Compound	Space group	System	Method	Remark	Result
rupture of the Si(OH)-Si backbond by OH⁻ in an aqueous medium at a dimer of Si(100) modeled as a Si9 cage with H termination	-	3 further explicit waters, etchant at 1 mol/L, associative path	ωB97M-V/SMD//B3LYP-D4	this method missed its lab check	Gibbs free energy of association of the separated reactants into the reactant complex at 25 °C -17.7 kJ mol⁻¹; Gibbs free energy of the first transition state (Si-O bond formation and H transfer) relative to the separated reactants at 25 °C 34.0 kJ mol⁻¹; G(first intermediate, adduct) − G(separated reactants) at 25 °C 3.7 kJ mol⁻¹; Gibbs free energy of TS2 (Si–Si bond cleavage) relative to the separated reactants at 25 °C 6.2 kJ mol⁻¹; Gibbs free energy of the second intermediate (bond cleaved, new group on the central atom) relative to the separated reactants at 25 °C -16.2 kJ mol⁻¹; free energy of the H-transfer transition state TS3 relative to the isolated reactants at 25 °C -3.2 kJ mol⁻¹
interstitial H at the coincidence interface of C54 TiSi2(001) with bcc Ta(110)	-	one solute atom per 1.18 nm², matched at 6:15 surface cells, rotated by 10.7°, Ta strained by 1.6% and 0.2%, with a the shortest axis and c the longest	GGA-PBEsol	the same calculation in r2SCAN missed its lab check; an idealized interface, with no sites tried inside the Ta; the conductor would break within itself first	Rice-Wang ΔW_sep per solute, solute retained on the cleaved Ta surface (< 0 embrittling) -0.60 eV
reaction RuCl2(CO)3(g) + 1/2 N2H4(g) → Ru(s) + 3 CO(g) + 1/2 N2(g) + 2 HCl(g)	-	-	RPBE//rev-vdW-DF2	this method missed its lab check, putting depositions too far uphill	ZPE-uncorrected reaction energy (electronic energies only) 1.86 eV; free energy change of the reaction at 200 °C, 1 bar of each gas -1.14 eV; free energy change of the reaction at 300 °C, 1 bar of each gas -1.68 eV; free energy change of the reaction at 400 °C, 1 bar of each gas -2.21 eV
titanium nitride	Fm-3m	interstitial silicon (Si_i) diffusion	PBEsol on r2SCAN geometries	not checked against measurements	migration energy for three-dimensional diffusion 2.32 eV; solution energy at the highest saddle point, relative to bulk Si 10.30 eV
H2O on Cl-precovered Rh(111) (7.0 Cl/nm²)	-	1.01 nm² cell	rev-vdW-DF2	-	q_Bader(ads) 0.08 e; adsorbate-induced work function change 0.02 eV; maximum harmonic vibrational wavenumber of the adsorbate 3167 cm⁻¹
isolated Be⁰–Ca⁰ atom pair	-	lowest electronic state found, relative to the separate atoms	scalar-relativistic Hartree-Fock	not checked against measurements	interatomic potential at 2.2 Å 1.507 eV; interatomic potential at 2.4 Å 0.844 eV; interatomic potential at 2.6 Å 0.489 eV; interatomic potential at 2.8 Å 0.161 eV
monoclinic (P21/c) Hf0.5Zr0.5O2 with C on 3.12% of the cation sites	-	stress-free, one quasi-random Zr16Hf15CO64 cell	LDA	-	mean strain-clamped static permittivity, electronic plus ionic 17.7; lowest principal low-frequency permittivity at constant strain, electronic plus ionic 15.1; ε2^S (static, ε1^S ≤ ε2^S ≤ ε3^S, principal values) 18.5; largest eigenvalue of the static dielectric tensor at fixed strain 19.6
monoclinic polymorph of ZrO2 (space group P21/c)	-	clamped to the polar phase's (111) plane at 0% biaxial strain, in its own lowest orientation	r2SCAN+rVV10	the monoclinic phase is strongly distorted	mass per unit volume 5.747 g/cm³; effective polar phonon wavenumber 290 cm⁻¹
B20 ruthenium monosilicide	-	oxygen interstitial	r²SCAN	-	Bader charge on O for defect charge state q = 0 -1.53 e
gallium nitride	-	lithium interstitial, charge +1, atom: Ga with 4 N at 1.89 to 2.01 Å and 1 Li at 2.32 Å, 2.3 Å from the defect	r²SCAN	-	QTAIM atomic charge of Ga in the ground state 1.57 e; defect-induced change in the Bader charge on gallium -0.04 e
IGZO	P2/m	antimony atom occupying a gallium lattice site, Ga and Zn ordered in rows, charge +1, spin 1/2, about Cs symmetry, nucleus: O with 1 Ga at 1.91 Å, 2 Zn at 2.06 Å and 1 Sb at 2.15 Å, 2.15 Å from the atom with the most spin	PBEsol on HSE06 geometries	this charge is never the stable one	¹⁷O hyperfine coupling (Axx + Ayy + Azz)/3 -65.7 MHz; ¹⁷O axial hyperfine parameter b with A∥ = a + 2b -9.29 MHz; electric quadrupole interaction constant eQV_zz/h of O-17 -2.30 MHz; net unpaired spin inside the atomic Voronoi polyhedron 0.067 electrons
gaseous [FeCl2]2	-	-	PBE0-D3(BJ)	a ground state's spin is unsure	energy of the nonet relative to the singlet 7 kJ/mol
gaseous HfI2	-	-	ωB97M-V//PBE0-D3(BJ)	spin-contaminated	energy of the triplet relative to the singlet 40.1 kJ mol⁻¹
perovskite BaTiO3 with 1 Ga for Ti and 1 Nb for Ti in 8 formula units	-	lowest arrangement found, stress-free, space group Cm	r2SCAN+rVV10	not checked against measurements	average bond length at the Ga sites 2.043 Å; shortest bond distance involving gallium 2.031 Å; effective CN of Ga atoms 6; Δr_max(Ga) from the ideal site 0.05 Å; Δr_max(O) from the ideal site 0.06 Å
AbA-BcB-AbA-BcB-stacked 4-layer WS2	-	sites lettered from the bottom, anions in capitals	LDA	not checked against measurements	interlayer distance between the facing atomic planes of layers 1 and 2 from the bottom 2.936 Å; interlayer distance between the facing atomic planes of layers 2 and 3 from the bottom 2.941 Å; interlayer distance between the facing atomic planes of layers 3 and 4 from the bottom 2.938 Å
an extra Ca atom in amorphous SiBCN with 8% H	-	charge 0, mean over cells	r2SCAN+rVV10 on r2SCAN geometries	not checked against measurements; the glass is a bond-switching model; the guest binds to a flaw of the glass in some cells; a lower path may be missing	barrier to diffuse 10 Å from its lowest-energy site 2.59 eV
pristine MgO(100)	-	surface Mg atom (bonded to 4 O, and to F and C of the adsorbate; 0.1 Å above the adsorbate-free surface's top heavy atom) beside reacted CF2 (split into CO (with O from the slab, on Mg) and 2 × F (on Mg)), coverage 0.71 per nm²	r2SCAN+rVV10	other products may be lower	d_min(Mg–O) 2.03 Å; longest Mg–O bond length 2.16 Å; surface–adsorbate Mg–F bond length 2.22 Å; surface–adsorbate Mg–C bond length 2.35 Å
adsorbed CO2 on a bare α-Al2O3 (0001) surface	-	coverage 0.73 per nm², intact	r2SCAN+rVV10	-	surface deformation energy 1.94 eV; adsorbate distortion energy 2.47 eV; interaction energy (E_int) of the distorted fragments, adsorbate and surface -5.97 eV; E_ads,nl (nonlocal dispersion part of the adsorption energy) -0.20 eV; ΔZPVE upon adsorption 0.08 eV; maximum harmonic frequency of the adsorbate 1717 cm⁻¹
bare Si(100), with buckled dimers (p(2×2))	-	C atom (bonded to H and 2 C, and to Si of the surface) of intact adsorbed CoCp(CO)2, coverage 0.85 per nm²	HSE06 ΔSCF on r2SCAN+rVV10 geometries	not checked against measurements; partly dissociated, with a bond stretched by over 18%	core-level C 1s binding-energy shift (relative to C bonded to H, 2 C and Co in gaseous CoCp(CO)2) -1.44 eV
exchange reaction MoBr4(g) + Al(CH3)2Cl(g) → MoBr3Cl(g) + Al(CH3)2Br(g)	-	-	collision-limit rate theory on PW6B95-D3(BJ)//ωB97X-D3(BJ)	not checked against measurements; no saddle was found, and the real rate may be far lower	log10 of an upper limit on the rate constant (cm³ molecule⁻¹ s⁻¹) at 100 °C in the high-pressure limit -10.3; log10 of an upper limit on the rate constant (cm³ molecule⁻¹ s⁻¹) at 200 °C in the high-pressure limit -10.0; log10 of an upper limit on the rate constant (cm³ molecule⁻¹ s⁻¹) at 300 °C in the high-pressure limit -9.9; log10 of an upper limit on the rate constant (cm³ molecule⁻¹ s⁻¹) at 400 °C in the high-pressure limit -9.8
the third transition state in the aqueous cleavage of the Si-O bond of Si(OH)3-OH by water	-	3 further explicit waters, in pure water, associative path; at this point: 2 H transfers	B3LYP-D4/C-PCM	-	Si–O_LG distance (LG: leaving group) 1.799 Å; imaginary-mode frequency νi (magnitude) 671 cm⁻¹
gaseous IrOF3	-	name: trifluorooxoiridium	ωB97M-V//ωB97X-D3(BJ)	-	singlet-to-triplet electronic energy change 0.30 eV
a 6-atom Ti cluster on monolayer h-BN	-	lowest form found, unreacted with the surface	rev-vdW-DF2	the same calculation in r2SCAN+rVV10 missed its lab check	−E_form per atom of the adsorbed cluster, relative to isolated adatoms (positive = stable) 2.42 eV; E_(N−1) + E1 − EN (adsorbed clusters and isolated adatom) 3.22 eV; excess energy per atom relative to the bulk metal 2.03 eV; per-atom atomisation energy of the adsorbed cluster into gas-phase atoms, leaving the clean slab 3.35 eV; fragmentation energy into adsorbed clusters of 4 and 2 atoms 3.76 eV; fragmentation energy into adsorbed clusters of 3 and 3 atoms 2.93 eV
gaseous SnF4(CO)	-	name: carbonyltetrafluorotin	ωB97X-D3(BJ)	-	zero point energy (ZPE) 0.411 eV; lowest harmonic vibrational wavenumber 64 cm⁻¹; largest harmonic wavenumber 2301 cm⁻¹